Computed values

Interstitial Fe diffusion in zinc-blende BN (neutral, unpaired electrons: 2) was studied in CCSD(T) embedded in RPA+ (remark: this method missed its lab check), where its Em (3D) equals 1.03 eV.

Interstitial Cr diffusion in corundum Al2O3 (+3 charge state, unpaired electrons: 3) was studied in RPA+ on HSE06's orbitals (remark: 1 of the search's elastic bands or relaxations gave no result, which could hide a lower path; this method missed its lab check), where its migration energy Em parallel to [0 0 1] equals 3.45 eV.

Interstitial Pd diffusion in zinc-blende CdTe (neutral) was studied in RPA+ on r2SCAN's orbitals (remark: this method missed its lab check), where its Em (3D) equals 0.34 eV.

Interstitial Co diffusion in zircon-type ZrSiO4 (+3 charge state) was studied in HSE (remark: At the highest saddle the closed shell isn't the lowest electronic state; If the spin changes on the way, to 4 unpaired electrons, the barrier in r2SCAN could be as low as 1.07 eV; If the spin changes on the way, to 4 unpaired electrons, the barrier in HSE06 could be as low as 0.86 eV; If the spin changes on the way, to 2 unpaired electrons, the barrier in r2SCAN in the smaller cell could be as low as 1.23 eV), where its E_mig along [0 0 1] equals 2.00 eV.

Within HSE06 on a learned potential's paths, Te vacancy migration in zinc-blende BeTe (ion charge: -2, path: the easiest) is found to have an Em of 2.34 eV.

Migration of the O_N–V_N pair in wurtzite AlN (+2 charge state) was studied in RPA+ on HSE06's orbitals (remark: The guest and the vacancy have formal charges of one sign, so they may repel, and be kept together only by the definition; this method missed its lab check), where its energy barrier for diffusion within the (0 0 1) plane equals 4.60 eV.

Interstitial Cu diffusion in monoclinic HfO2 (+2 charge state, unpaired electrons: 1) was studied in r²SCAN, where its Em (3D) equals 3.16 eV.

Within r²SCAN, interstitial Pt diffusion in 3C-SiC (neutral) (remark: this method missed its lab check) is found to have an Em (3D) of 2.22 eV.

Within HSE, Au migration by the interstitial mechanism in AlAs (zinc-blende, charge -1) is found to have an Em (3D) of 0.78 eV.

Within CCSD(T) embedded in RPA+, interstitial C diffusion in orthorhombic Si2N2O (neutral) (remark: At the highest saddle the closed shell isn't the lowest electronic state; this method missed its lab check) is found to have an Em (3D) of 3.66 eV.

Within HSE, interstitial Si diffusion in β-Ga2O3 (+4 charge state) (remark: In r2SCAN a form with the displaced host atom further from the guest, or the host further rearranged, lies up to 0.2 eV below the lowest compact form) is found to have an E_mig along [0 0 1] of 1.27 eV.

Migration of the N_O–V_O pair in rutile GeO2 (+1 charge state) was studied in r²SCAN, where its Em (3D) equals 2.54 eV and its highest transition state energy for dopant hopping equals 2.54 eV.

Within HSE, F migration by the interstitial mechanism in SiGe (F-43m) (ordered zinc-blende, charge -1) is found to have an Em (3D) of 0.93 eV.

Within HSE06 on a learned potential's paths, interstitial Zn diffusion in Zn2(TeO3)Br2 (Pccn) (ion charge: 2, path: the easiest) is found to have an Em of 0.68 eV.

Co migration by the interstitial mechanism in CaF2 (fluorite-type, charge +1, unpaired electrons: 2) was studied in r²SCAN (remark: this method missed its lab check), where its Em (3D) equals 1.79 eV.

Within r2SCAN on a learned potential's paths, Zn vacancy migration in Rh2Zn5 (R-3m) (path: the easiest) is found to have an Em of 0.01 eV.

Ru migration by the interstitial mechanism in ZnSe (zinc-blende, charge +2) was studied in RPA+ on HSE06's orbitals (remark: The program warned of excitonic_instability at the lowest form or on the highest hop, so an electronic state may not be the lowest; At the highest saddle the closed shell isn't the lowest electronic state; If the spin changes on the way, to 2 unpaired electrons, the barrier in r2SCAN in the smaller cell could be as low as 1.50 eV; If the spin changes on the way, to 4 unpaired electrons, the barrier in r2SCAN could be as low as 1.34 eV; this method missed its lab check), where its Em (3D) equals 2.49 eV.

Interstitial Ti diffusion in bulk 2H-WS2 (+1 charge state, unpaired electrons: 3) was studied in RPA+ on r2SCAN's orbitals (remark: this method missed its lab check), where its energy barrier for diffusion within the (0 0 1) plane equals 0.96 eV.

Interstitial Sn diffusion in wurtzite GaN (+4 charge state) was studied in r²SCAN (remark: In r2SCAN a form with the displaced host atom further from the guest, or the host further rearranged, lies up to 0.5 eV below the lowest compact form; this method missed its lab check), where its energy barrier for diffusion within the (0 0 1) plane equals 2.00 eV.

Interstitial Cl diffusion in rock-salt MgO (-1 charge state) was studied in r²SCAN, where its Em (3D) equals 1.01 eV.

Within HSE, Be migration by the interstitial mechanism in BAs (F-43m) (zinc-blende, charge +2) is found to have an Em (3D) of 1.28 eV.

Within RPA+ on r2SCAN's orbitals, Cu migration by the interstitial mechanism in ZrO2 (monoclinic, charge +1) (remark: this method missed its lab check) is found to have an energy barrier for diffusion within the (1 0 0) plane of 1.87 eV.

Sr migration by the vacancy mechanism in SrAu2Ge2 (I4/mmm) (path: the easiest) was studied in r2SCAN on a learned potential's paths, where its Em equals 2.02 eV.

Interstitial Cl diffusion in wurtzite BeO (-1 charge state) was studied in RPA+ on HSE06's orbitals (remark: this method missed its lab check), where its Em (3D) equals 2.06 eV.